First-principles data

calcite-type AlBO3, (10-14) surface by r2SCAN -> valence band maximum below the vacuum level 7.83 eV
In2HfBr6 (Fm-3m), (111) surface by r2SCAN -> valence band maximum below the vacuum level 6.82 eV
TaCsO3 (Pbcm, orthorhombic), (120) surface by r2SCAN -> valence band maximum below the vacuum level 6.51 eV
ReBaO3 (Pm-3m, cubic), (310) surface by r2SCAN -> valence band maximum below the vacuum level 3.39 eV
ZrInCuSe2S (Pnma, orthorhombic), (100) surface by r2SCAN+rVV10 -> valence band maximum below the vacuum level 4.52 eV
Sr3NaO3F (I-43m, cubic), (100) surface by PBEsol -> valence band maximum below the vacuum level 3.61 eV
SnMgGeO4 (Pnma, orthorhombic), (100) surface by PBEsol -> valence band maximum below the vacuum level 5.73 eV
Ba5Ge2N6 (C2/m), (11-1) surface by r2SCAN+rVV10 -> valence band maximum below the vacuum level 1.74 eV